α-Al$_2$O$_3$, Sc-for-Al substitution, q = -1, 1 unpaired spin; HSE06; distance from Sc to O (the nearest O) 2.00 Å; stretching force constant between Sc and O (the nearest O) 10.8 eV/Å²; distance from Sc to O (the 2nd nearest O) 2.05 Å; stretching force constant between Sc and O (the 2nd nearest O) 10.0 eV/Å²; distance from Sc to O (the 3rd nearest O) 2.06 Å; stretching force constant between Sc and O (the 3rd nearest O) 9.0 eV/Å²